Computed values

## ScCoC2 (P4/nmm)
HISS results
density of states within about 0.2 eV of the Fermi energy: 0.082 states/eV per atom

## Pd2Cu9Au3 (I4/mmm)
optPBE-vdW results
remark: doubtful: it includes the strain energy of another functional's geometry
ΔHf: 0.03 eV/atom

## L12 PtNi3 (Pm-3m)
HSE06 results
density of states within about 0.4 eV of the Fermi energy: 0.487 states/eV per atom
spin polarisation in the vicinity of the Fermi level: -49.86 %
largest single-site spin moment (m_max): 0.968 μ_B

## WMo2CrN4 (P3m1)
LDA results
density of states within about 0.4 eV of the Fermi energy: 0.507 states/eV per atom

## AuInSn (P42/mmc)
r²SCAN results
density of states within about 0.4 eV of the Fermi energy: 0.316 states/eV per atom

## (100)-oriented YCo2BGe surface (I4mm), film thickness 5.6 Å
PBEsol results
surface formation energy: 2.28 J m-2

## (100)-oriented FeCoPtNi surface (I-4m2), film thickness 5.5 Å
MS-B86bl results
density of states within about 0.2 eV of the Fermi energy: 0.905 states/eV per atom
spin polarisation in the vicinity of the Fermi level: -55.64 %
largest single-site spin moment (m_max): 3.197 μ_B

## MgHfZrZn (P4mm), W substituting for Hf, 1 in 8
r²SCAN results
substitution energy: 1.23 eV

## V2Se (P4/nmm), Br substituting for Se, 1 in 8
HSE06+D3(BJ) results
remark: doubtful: it includes the strain energy of another functional's geometry
substitution energy: 1.15 eV

## RuFeIrSi (F-43m), Au substituting for Ru, 25% Au
r²SCAN results
density of states within about 0.4 eV of the Fermi energy: 0.690 states/eV per atom
spin polarisation in the vicinity of the Fermi level: -42.57 %
net spin magnetisation per cell: 16.95 μ_B
largest single-site spin moment (m_max): 3.192 μ_B

## Sc6Al2PO11 (P1), middle one of the dopant pairs
r²SCAN results
pair interaction energy (negative = attractive): -3.253 eV

## Rb2YScS4 (P-3m1), (11-20) surface, 7.8 Å film
BEEF-vdW results
theoretical smallest direct gap: 2.225 eV